We ran HSE06-D3(BJ)//r²SCAN+rVV10 with a ωB97M-V cluster correction on the reaction O-H* + EtI → O-C2H5* + HI (EtI = iodoethane) on methylated a-SiO2 slab modeling SiOCH, bearing 2.8 Si-CH3 groups and 1.4 OH groups per nm² (1.45 nm² supercell) (remark: not checked against measurements; one patch of a glass that a learned potential made; the slab may have a lower form) and found that its adsorbed-product state energy with respect to the isolated reactants is -0.10 eV, its reaction energy from the separated reactants to the separated products is 0.20 eV and its desorption energy of the gaseous by-product is 0.29 eV.

We ran HSE06 on r²SCAN geometries on an O atom (bonded to 1 In, 1 Ga and 2 Zn at 1.85 to 2.51 Å) in amorphous InGaZnO4 of low density (5.24 g/cm³) (defect-free, quenched sample 6) (remark: such values missed their lab check; a learned potential made the glass) and found that its NQCC C_Q for ¹⁷O is 1.58 MHz.